Calculated properties

With scalar-relativistic r²SCAN, we obtain for a free pair of neutral aluminum and platinum atoms (lowest electronic state found, relative to the separated-atom limit) (remark: not checked against measurements) a V(r = 0.25 Å) of 9509.3 eV, a V(r = 0.3 Å) of 6081.1 eV, a V(r = 0.35 Å) of 4088.7 eV, a V(r = 0.4 Å) of 2852.3 eV, a V(r = 0.45 Å) of 2032.6 eV and a V(r = 0.5 Å) of 1471.5 eV.
With B2GP-PLYP-D3(BJ)//ωB97X-D3(BJ), we obtain for gaseous SiF3(OSiH3) (name: trifluoro(siloxy)silane) (remark: not checked against measurements; the ion is at best metastable) an electron affinity E(optimized neutral) − E(optimized anion) of -0.62 eV and an anion VDE of 2.03 eV.
With transition-state theory on HSE06-D3(BJ)//r²SCAN+rVV10, we obtain for the reaction HfCl4 → HfCl3* + Cl* at a full inhibitor layer of butylphosphonic acid (bound by BuPO3H2 + OH* → PC4H10O3* + H2O; 3.3 per nm²) on a-HfO2 (6.7 OH/nm²) (cell footprint 1.19 nm², gas pressure set to 10 Pa) (remark: not checked against measurements; a lower path may exist; from a constrained structure, not a true saddle; one patch of a glass that a learned potential made; the product can fall back, so it assumes a further step that takes 1 s; the top may be a constrained point on the way into the layer; with estimated vibrations) a log10 of the net turnover frequency in s⁻¹ at 150 °C, neglecting competing reactions of 0.4, a log10 of the net turnover frequency in s⁻¹ at 250 °C, neglecting competing reactions of -0.5 and a log10 of the net turnover frequency in s⁻¹ at 350 °C, neglecting competing reactions of -2.5.
With PBEsol + Boltzmann transport with a constant mean free path, we obtain for Mg2Ir5GaB2 in P4/mbm (r2SCAN structure) (remark: the same calculation in r2SCAN missed its lab check) an ordinary Hall coefficient R_0 at 295 K in a weak field parallel to a (negative for electron-like carriers) of 4.01 ×10⁻¹⁰ m³/C, a weak-field ordinary Hall constant at 295 K for a c-axis field (positive if hole-like) of 1.09 ×10⁻¹⁰ m³/C and an orientationally averaged weak-field ordinary Hall coefficient at 295 K of 3.04 ×10⁻¹⁰ m³/C.